First-principles data

r²SCAN+rVV10+SOC gives a 2D sheet of SnPtS4 in P2/m (3 layers) a hole mass (harmonic mean over directions) of 0.944 m_e.
DFT (r2SCAN) gives GaAl4As5 in Cm a hole mass (harmonic mean over directions) of 0.241 m_e.
TPSS gives a sheet of r-BN in R3m (5 layers) a hole mass (harmonic mean over directions) of 1.111 m_e.
DFT (PBEsol) gives ordered InSe0.125S0.875 in Cm a hole mass (harmonic mean over directions) of 0.309 m_e and an energy of mixing from InS and InSe in the Pnnm structure of 2.456 meV/atom.
DFT (PBEsol) gives Mg3ZnF8 in Immm (remark: doubtful) a hole mass (harmonic mean over directions) of 2.088 m_e.
DFT (PBEsol) predicts that NaLiTaNbO6 in C2 has a hole mass (harmonic mean over directions) of 1.881 m_e.
DFT (PBE) predicts that ScAlO3 in R3c has a hole mass (harmonic mean over directions) of 1.095 m_e, a shear modulus (Hill average) of 98.36 GPa, a Young's modulus (Hill average) of 249.2 GPa, an elastic constant C11 of 363.5 GPa, an elastic constant C12 of 164.0 GPa and an elastic constant C13 of 89.51 GPa. In the lab, ScAlO3 (perovskite, Pnma) shows a shear modulus of 140 GPa (isotropic aggregate value).
DFT-LDA predicts that AlVC2 in P63mc (remark: doubtful) has a hole mass (harmonic mean over directions) of 1.268 m_e.
vdW-DF predicts that SrCdF4 in P4/mmm has a hole mass (harmonic mean over directions) of 2.198 m_e.
DFT-LDA predicts that a 2D sheet of SnGeSeTe in Pm (1 layer) has a hole mass (harmonic mean over directions) of 0.145 m_e.
DFT (PBE) predicts that Mg2Zn3CdO6 in Cm (remark: doubtful) has a hole mass (harmonic mean over directions) of 0.795 m_e.
SCAN predicts that ZrGeSi4N8 in F-43m has a hole mass (harmonic mean over directions) of 1.638 m_e and an energy of mixing from GeSi2N4 and ZrSi2N4 in the Fd-3m structure of 26.08 meV/atom.
DFT (r2SCAN) predicts that Zn3Cd2HgS6 in P1 has a hole mass (harmonic mean over directions) of 0.397 m_e and an energy of mixing from ZnHgS2 and ZnCdS2 in the Cm structure of 0.552 meV/atom.
DFT (PBE) predicts that Te2TiO6 in P2_1/c has a hole mass (harmonic mean over directions) of 2.206 m_e.
DFT (PBE) predicts that SrPbMgMoO6 in I-4 (remark: doubtful) has a hole mass (harmonic mean over directions) of 1.519 m_e.
PBE+D3(BJ) predicts that AgGaBr4 in Cmcm (remark: doubtful) has a hole mass (harmonic mean over directions) of 2.079 m_e.
DFT (r2SCAN) predicts that Ca2ZnN2 in I4/mmm has a hole mass (harmonic mean over directions) of 0.796 m_e.
revPBE+D3(BJ) predicts that a sheet of Ga2TeSe in R3m (2 layers) has a hole mass (harmonic mean over directions) of 0.210 m_e.
DFT (PBE) gives Cs3KAg2Bi2 in Pm a hole mass (harmonic mean over directions) of 2.740 m_e and an energy of mixing from K2AgBi and Cs2AgBi in the Cmcm structure of 8.852 meV/atom.
PBEsol+D3(BJ) predicts that Mg4ZnHg3Se2Te6 in Cm has a hole mass (harmonic mean over directions) of 0.217 m_e.
vdW-DF2 gives a sheet of 2H-WS2 in P63/mmc (3 layers) a hole mass (harmonic mean over directions) of 0.758 m_e.
r²SCAN+rVV10 gives pyrochlore Lu2Zr2O7 a hole mass (harmonic mean over directions) of 1.235 m_e, a shear modulus (Hill average) of 97.52 GPa, a Young's modulus (Hill average) of 249.1 GPa, an elastic constant C11 of 336.5 GPa, an elastic constant C12 of 110.9 GPa and an elastic constant C44 of 88.48 GPa.
LAK gives a 2D sheet of W3S4Se2 in Cm (2 layers) a hole mass (harmonic mean over directions) of 1.206 m_e.
DFT (PBEsol) predicts that MgZn4CdO6 in C2 has a hole mass (harmonic mean over directions) of 0.420 m_e and an energy of mixing from MgZn5O6 and MgCd5O6 in the C2 structure of 8.897 meV/atom.
DFT (PBEsol) predicts that MgCd4HgSeS5 in Cm has a hole mass (harmonic mean over directions) of 0.314 m_e and an energy of mixing from MgCd4HgSe6 and MgCd4HgS6 in the Cm structure of 7.352 meV/atom.
PBE+D3(BJ) gives a sheet of Hf3ZrN4Cl4 in Cm (2 layers) a hole mass (harmonic mean over directions) of 2.352 m_e.
DFT (PBEsol) gives Mg3ZnCd2S3Se3 in P31m a hole mass (harmonic mean over directions) of 0.345 m_e, a shear modulus (Hill average) of 17.57 GPa, a Young's modulus (Hill average) of 47.74 GPa, a highest zone-centre vibration of the computed cell of 326.9 cm⁻¹, an energy of mixing from MgCdSSe and MgZnSSe in the P3m1 structure of -4.414 meV/atom and a Poisson's ratio (Hill average) of 0.359.
DFT (r2SCAN) predicts that SnSi4GeC6 in Cm has a hole mass (harmonic mean over directions) of 0.480 m_e and an energy of mixing from SnSi5C6 and SnGe5C6 in the Cm structure of 9.337 meV/atom.
DFT (PBE) gives Al5Sb2PAs2 in Cm a hole mass (harmonic mean over directions) of 0.349 m_e.
revPBE+D3(BJ) predicts that SeS2 in C2 has a hole mass (harmonic mean over directions) of 0.388 m_e and an energy of mixing from Se and S in the P3221 structure of 25.37 meV/atom.
DFT (PBE) predicts that ordered AlAs0.75Sb0.25 in R3m has a hole mass (harmonic mean over directions) of 0.244 m_e, a shear modulus (Hill average) of 36.15 GPa, a Young's modulus (Hill average) of 90.62 GPa, an elastic constant C11 of 115.1 GPa and an elastic constant C12 of 36.56 GPa.
DFT (PBEsol) gives Mg4SnSiGe2O12 in P1 (remark: doubtful) a hole mass (harmonic mean over directions) of 4.118 m_e.